Calculated properties

niobium cluster containing 6 atoms, supported on aluminum(111), adsorption only, no surface reaction by r²SCAN+rVV10 (remark: this method missed its lab check; a larger cell may hold a lower, longer shape; rests on an intact structure that is metastable against reacting with the surface) => ΔE(upright or heaped − flat-lying) 0.26 eV
clean AlN(101̄0) surface, ordered monolayer of the sulfonic acid C8H18O3S (R-SO3H → RSO3* + H*, R = octyl, H* on a surface anion), grafting density 4.32 molecules/nm², 2 per simulation cell by rev-vdW-DF2 (remark: this kind of calculation missed its lab check; such changes were mostly too negative) => work function shift ΔΦ on coating (vacuum-level step, excluding band bending) -0.66 eV
HNMe2 adsorbed on α-cristobalite SiO2(101) with 4.9 Cl per nm², molecular adsorption, coverage 0.61 nm⁻² by RPBE-D3//r²SCAN+rVV10 (remark: not checked against measurements) => adsorbate binding energy Eb (more negative = stronger binding) -0.29 eV
Mg3CdTe4 in P-43m, Cr on Cd's site, an ordered alloy by DD-RSH-CAM => closest chromium–tellurium distance, charge state +1 2.70 Å, magnitude of the Cr displacement from its lattice site for defect charge +1 0.12 Å, closest chromium–tellurium distance, charge state 0 2.80 Å, magnitude of the Cr displacement from its lattice site for defect charge 0 0.02 Å, closest chromium–tellurium distance, charge state -1 2.82 Å, magnitude of the Cr displacement from its lattice site for defect charge -1 0.03 Å
formation of [Hf(C₂H₅O₂)(OH)(H₂O)₆]²⁺ from [Hf(OH)₂(H₂O)₆]²⁺ and C₂H₆O₂ in aqueous solution with release of H₂O, ligand, in any protonation state: ethylene glycol by ωB97M-V/SMD//B3LYP-D4 with 12 explicit outer waters plus a DLPNO-CCSD(T) correction found without them (remark: not checked against measurements, and ωB97M-V/SMD's mean absolute error on binding constants is 2.5 log units) => log10 equilibrium constant (25 °C) 1.0
reactant complex of the gas-phase protolysis TaH3Cp2 + CH3C(O)OH → TaH3(CH3C(O)O)Cp + CpH, S = 0 by ωB97X-D3(BJ) => ΔS with respect to the free reactants at 298 K and 1 bar -158.7 J/(mol K), total Hirshfeld charge of the reactant 1 fragment 0.05 e
reaction Pt(CH3)3Cp(g) + 2 HCHO(g) → Pt(s) + 4 C2H2(g) + 2 CO(g) + 5 H2(g) by ωB97M(2) with measured sublimation enthalpies (remark: the same calculation in ωB97M-V missed its lab check) => ΔrH(298 K) 7.57 eV
triclinic Ge4 S1 Se3 in P1̄, #2, Li-on-Ge substitution (Li(Ge)), ordered alloy, Wyckoff position 2i with 1 S and 2 Se neighbors at an average distance of 2.53 Å by DD-RSH-CAM (remark: this method missed its lab check) => highest stable charge state 0.00 e, minimum stable charge q_min -1 e
3C-silicon carbide, Rh-on-Si substitution (Rh(Si)), M_tot = 1 μ_B at q = 0, M_tot = 2 μ_B at q = -1 by HISS + one-dimensional multiphonon theory with HSE06 coupling (remark: such values missed their lab check badly, and real capture can be far faster) => electron capture cross section by direct multiphonon emission at room temperature for the defect in charge state 0 2.3e-14 cm²
gas-phase reaction HfCl4 + B(OH)(OSiH3)2 → Hf(OB(OSiH3)2)Cl3 + HCl, second reactant: a molecular model of boron's hydroxyl; surface modeled: silica by ωB97X-D3(BJ) (remark: the new group bends back onto the metal, which a surface may not allow) => ΔrS(298 K, 1 bar) -19.3 J/(mol K)
sinoite (disilicon dinitride oxide), Mn-on-Si substitution (Mn(Si)), charge 0, spin 3/2, about C1 symmetry, nucleus: Si with 1 O at 1.62 Å and 3 N at 1.72 to 1.73 Å, 2.97 Å from the atom with the most spin by HSE06 => spin density integrated over the atom's Voronoi cell 0.007 electrons, s contribution to the site's PAW-sphere spin magnetisation 0.002 electrons, net p-electron spin within the atom's projector augmented-wave sphere 0.004 electrons, integrated d spin density inside the atomic PAW sphere 0.001 electrons
hydrogen at an interstitial site near the junction of orthorhombic-phase Hf₀.₅Zr₀.₅O₂(100) and amorphous Al₂O₃, depth of 0.1 Å in amorphous Al₂O₃ from interface 1, 1 O neighbor(s) in charge state +1, 2 Al neighbor(s) in charge state -1 by HSE06 (remark: one site in one model; the H stays a proton, with its electrons on the stack's own atoms; its depth differs with its charge; this method missed its lab check) => U_eff (q = 0) -2.15 eV
third transition state in the aqueous cleavage of the Si-H bond of Si(CH3)3-H (a cluster model of hydrogen-rich SiC or SiCO) by OH⁻, 3 further explicit waters, etchant at 1 mol/L, associative path; at this point: H transfer by B3LYP-D4/C-PCM => internuclear distance of the scissile Si–H bond to the leaving group 3.379 Å, modulus of the imaginary frequency ωi 836 cm⁻¹
interstitially incorporated Ir in amorphous ZrSiO₄, charge state +2, EF at midgap, averaged over the lowest-energy site of each cell by PBEsol on r²SCAN geometries (remark: not checked against measurements; a learned potential made the glass) => formation energy in the Ir-rich limit (bulk Ir reference) 3.57 eV, incorporation energy relative to an isolated Ir atom -4.80 eV
RuSi in Pm-3m, La on Ru's site, rich limits set by the pure elements or spontaneous vacancies, ignoring other compounds by RPBE on r²SCAN geometries (remark: not checked against measurements) => solution energy of La under Ru-rich conditions, relative to bulk La 4.77 eV, solution energy of La under Si-rich conditions, relative to bulk La 4.30 eV
indium gallium zinc oxide in P2/m, No. 10, Tc replacing Ga, Ga and Zn ordered in rows, charge +1, spin 3/2, about Cs symmetry, nucleus: Zn with 4 O at 1.96 to 2.02 Å, 3.41 Å from the atom with the most spin, mean of 2 alike by r²SCAN on HSE06 geometries => quadrupole coupling constant of ⁶⁷Zn 10.6 MHz, spin density integrated over the atom's Voronoi cell 0.008 electrons
SiO₂ on the (001) surface of Si₀.₅Ge₀.₅ constrained in plane to the silicon lattice, Si atom (bonded to 1 O at 1.68 Å, 1 Ge at 2.40 Å and 1 Si at 2.41 Å; 1.4 Å from the defect's centre; 0.6 Å into the Si0.5Ge0.5 from the interface) at an O vacancy (charge 0; 0.2 Å into the Si0.5Ge0.5 from the interface) in a stack by PBEsol ΔSCF on HSE06 geometries (remark: atoms' shifts narrowly missed their lab check; one small model of the interface; the alloy is an ordered stand-in; the frozen core made Si's shifts 12% too large in test molecules) => Si 2p BE shift vs. the same atom without the defect -0.65 eV, initial-state component of the Si 2p CLS vs. the same atom in the defect-free cell -0.10 eV, contribution of final-state screening to the silicon 2p XPS shift compared with the same atom without the defect -0.55 eV
monoclinic HfO2 in P21/c, N on O's site next to Ti on Hf's site, charge -1, on the O site with 4 Hf at 2.14 to 2.25 Å, atom: N with 1 Ti at 1.94 Å and 3 Hf at 2.16 to 2.25 Å, part of the defect by r²SCAN ΔSCF (remark: such values missed their lab check) => N 1s XPS chemical shift vs. N on the O site (q = -1) 0.21 eV, N 1s BE shift due to initial-state effects, relative to the N-on-O defect at q = -1 0.43 eV, final-state component of the N 1s CLS (vs. N_O with q = -1) -0.22 eV
β-silicon nitride in P6₃/m, #176, interstitial Zn atom (Znᵢ), neutral charge state, isotropic average by PBEsol (partly with r²SCAN force constants) + T-matrix and Boltzmann transport (remark: the same calculation in r2SCAN missed its lab check; this method makes the pure crystal's conductivity far too high; a defect's relative effect may be much too large; rough, as an atom is too loosely held to be harmonic) => defect concentration for a 10% reduction in lattice thermal conductivity at room temperature 1.1e+19 cm^-3, defect concentration for a 50% reduction in lattice thermal conductivity at room temperature 1.6e+20 cm^-3
amorphous indium gallium zinc oxide with an atomic ratio of In:Ga:Zn = 4:1:1, Zn atom (with a share of the trapped electrons; neighbours O at 1.98, 2.04 and 2.05 Å; nearest metal Ga at 2.44 Å; 3.76 Å from the defect) at interstitial H (charge -1; as a hydroxyl; nearest metals Zn at 2.4 Å, In at 2.7 Å, In at 3.1 Å, Ga at 3.1 Å and Ga at 3.2 Å) by r2SCAN (remark: such values missed their lab check; a learned potential made the glass; it may ionize in a larger cell; metals trap two of the electrons, and in HSE06 such forms are almost never as stable as charge +1; includes a lasting rearrangement of the glass) => ⁶⁷Zn quadrupolar coupling constant C_Q 15.5 MHz, η (EFG) 0.37
interstitially incorporated Ir in amorphous Si₄O₅N₂, charge state +2, EF at midgap, averaged over the lowest-energy site of each cell by r²SCAN+rVV10 on r²SCAN geometries (remark: not checked against measurements; a learned potential made the glass) => formation energy in the Ir-rich limit (bulk Ir reference) 5.95 eV, incorporation energy relative to an isolated Ir atom -1.62 eV
silicon, Si interstitial (Siᵢ), M_tot = 0 μ_B at q = +2, M_tot = 1 μ_B at q = +1 by HSE06 (remark: one charge is never the lowest (negative U); such energies were too low in their lab check) => vertical photoionization energy for electron emission from charge state +1 0.80 eV, vertical PL energy, valence band hole captured by the defect at q = +1 0.33 eV
loss of one F atom from adsorbed MoOF₄ to the Mo(110) surface, leaving MoOF₃* and F*, at a CH₃ precoverage of 7.1 per nm², cell cross-section 1.12 nm^2 by RPBE//rev-vdW-DF2 (remark: the barrier may be too high, as the path starts above the reactants' lowest state; the layer rearranges into a higher form than its reference, and a lower one may exist; any barrier to entering the layer is left out) => transition-state energy relative to the gas-phase reactant 1.04 eV
cubic diamond (carbon), substitutional W impurity (W(C)), charge 0, spin 1, about Td symmetry, nucleus: C with 4 C at 1.52 to 1.54 Å, 5.07 Å from the atom with the most spin, mean of 12 alike by PBEsol on HSE06 geometries => isotropic ¹³C hyperfine coupling constant 1.37 MHz, axial component b of the carbon-13 hyperfine tensor (A∥ = a + 2b) 0.14 MHz, spin density integrated over the atom's Voronoi cell 0.001 electrons